Calculated properties

formula  space group  system  theory  remark  result
hcp cobalt metal  -  Ni at a substitutional site  RPBE  this method missed its lab check  relaxation volume 0.0 Å³; slope of the formation energy with tensile biaxial strain in the (001) plane -4 meV/%; slope of the formation energy with tensile strain under uniaxial stress along [100] -1 meV/%
beta-Ga2O3  C2/m  P on O's site, in its lowest form at each charge  hybrid DFT (HSE06)  not checked against measurements  relaxation volume (charge +1, Fermi level at the valence band top) 16.0 Å³; relaxation volume (charge +1, Fermi level at the conduction band bottom) 23.4 Å³; slope of the formation energy with tensile biaxial strain in the (001) plane (charge +1, Fermi level at the valence band top) -398 meV/%; slope of the formation energy with tensile strain under uniaxial stress along [100] (charge +1, Fermi level at the valence band top) -129 meV/%
gallium monoarsenide  -  pair made of a missing As atom and a C atom occupying an As lattice site, energetically preferred configuration in each charge state  DFT (r2SCAN)  -  relaxation volume (charge 0) -35.0 Å³; slope of the formation energy with tensile biaxial strain in the (001) plane (charge 0, minimum over orientations) 125 meV/%; slope of the formation energy with tensile biaxial strain in the (001) plane (charge 0, maximum over orientations) 247 meV/%; slope of the formation energy with tensile strain under uniaxial stress along [110] (charge 0, minimum over orientations) 40 meV/%; slope of the formation energy with tensile strain under uniaxial stress along [110] (charge 0, maximum over orientations) 179 meV/%
gallium mononitride  -  pair made of a H interstitial defect and a missing Ga atom, energetically preferred configuration in each charge state  DFT (r2SCAN)  the spin is unsure; not checked against measurements  relaxation volume (charge 0) 2.1 Å³; slope of the formation energy with tensile biaxial strain in the (001) plane (charge 0) -44 meV/%; slope of the formation energy with tensile strain under uniaxial stress along [100] (charge 0, minimum over orientations) -22 meV/%; slope of the formation energy with tensile strain under uniaxial stress along [100] (charge 0, maximum over orientations) 0 meV/%